ScTiCu4Al2 [P4/mmm], neutral Cu-on-Al antisite (8-fold site), 32-atom cell, from the pure elements | r2SCAN meta-GGA | E_f 1.0 eV
Cd5MgS2Te4 [Cm], neutral tellurium vacancy defect (Vac_Te) (site 3 of 4), 24-atom cell, chemical potentials of the pure elements | SCAN+rVV10 (remark: doubtful: it includes the strain energy of another functional's geometry) | E_f 2.6 eV
CoTi3 [Cmcm], neutral oxygen interstitial defect (O_i), Co-rich limit, 24-atom supercell | GAM (remark: doubtful: it includes the strain energy of another functional's geometry) | E_f -1.9 eV
SnTi4Te8 [R-3m], neutral carbon interstitial defect (C_i), 26-atom cell, chemical potentials of the pure elements | r2SCAN meta-GGA | E_f 1.0 eV
VCl3 [P-31m], neutral copper interstitial defect (Cu_i), V-rich limit, 24-atom supercell | DFT-LDA (remark: doubtful: it includes the strain energy of another functional's geometry) | E_f 0.6 eV
VHf2S3Se3 [P1], neutral hafnium vacancy defect (Va_Hf) (next to 3 S and 3 Se), 36-atom cell, chemical potentials of the pure elements | rVV10 | E_f 5.4 eV
InSbSTe2 [P1], neutral indium vacancy defect (Vac_In) (site 2 of 2), 30-atom cell, chemical potentials of the pure elements | r2SCAN+D4 (remark: doubtful) | E_f 2.2 eV
V4Ti3Zr3Si6 [Amm2], neutral vanadium self-interstitial, 32-atom cell, chemical potentials of the pure elements | DFT-LDA (remark: doubtful: it includes the strain energy of another functional's geometry) | E_f 1.5 eV
Ge6SSe4Te [P1], neutral germanium vacancy defect (Vac_Ge) (site 4 of 6), 24-atom cell, chemical potentials of the pure elements | DFT (PBEsol) | E_f 0.5 eV
AlIn5Sb6 [P-4m2], neutral indium vacancy defect (Vac_In) (site 1 of 3), 24-atom cell, chemical potentials of the pure elements | MS0 (remark: doubtful: it includes the strain energy of another functional's geometry) | E_f 2.7 eV
WCr4 [I4/m], neutral W-on-Cr antisite, 25-atom cell, W-rich | HSE06 hybrid DFT (remark: doubtful: it includes the strain energy of another functional's geometry) | E_f 0.3 eV
GaBAs2 [Fmm2], neutral copper interstitial defect (Cu_i), 32-atom cell, chemical potentials of the pure elements | PET-OMAD-S (machine-learned potential) | E_f 1.9 eV